DFT results

Crystal	Method	Remark	Result	experiment
cubic BN(110)/trigonal GeO₂(101̄1) heterostructure	r2SCAN+rVV10 with HSE06 band edges	-	VBM of BN relative to GeO₂ 1.54 eV; CBM of BN relative to GeO₂ 1.90 eV	-
tetragonal ZnGeAs₂(100)/cubic GaAs(100) heterostructure, fit 2	r2SCAN+rVV10 with dielectric-dependent hybrid r2SCAN band edges	not checked against measurements	VBM of ZnGeAs₂ relative to GaAs 0.14 eV; CBM of ZnGeAs₂ relative to GaAs -0.23 eV	-
tetragonal SnO₂(110)/tetragonal GeO₂(100) heterostructure	r2SCAN+rVV10 with HSE06 band edges	-	VBM of SnO₂ relative to GeO₂ 0.04 eV; CBM of SnO₂ relative to GeO₂ -0.86 eV	-
F-43m TiPtSn(110) on P63/mmc BN(0001)	r2SCAN+rVV10 with HSE06 band edges	-	VBM of TiPtSn relative to BN 2.49 eV; CBM of TiPtSn relative to BN -1.82 eV	-
P-3m1 La2O3(0001) on Fd-3m Si(111)	r2SCAN+rVV10 with HSE06 band edges	-	VBM of La₂O₃ relative to Si -3.38 eV; CBM of La₂O₃ relative to Si 0.78 eV	the interface of Si with La2O3: valence band offset 3 eV (in size, film, XPS), conduction band offset 2.3 eV (in size, film, XPS)
P-3m1 SrZn2As2(0001) on P63mc CdS(0001)A	r2SCAN+rVV10 with HSE06 band edges	-	VBM of SrZn₂As₂ relative to CdS 1.72 eV; CBM of SrZn₂As₂ relative to CdS 0.62 eV	-
orthorhombic PtGeSe(010)/cubic NbRuSb(100) heterostructure	r2SCAN+rVV10 with HSE06 band edges	-	VBM of PtGeSe relative to NbRuSb -0.01 eV; CBM of PtGeSe relative to NbRuSb -0.10 eV	-
orthorhombic SrSnO₃(010)/tetragonal PbClF(001) heterostructure	r2SCAN+rVV10 with HSE06 band edges	-	VBM of SrSnO₃ relative to PbClF -1.07 eV	-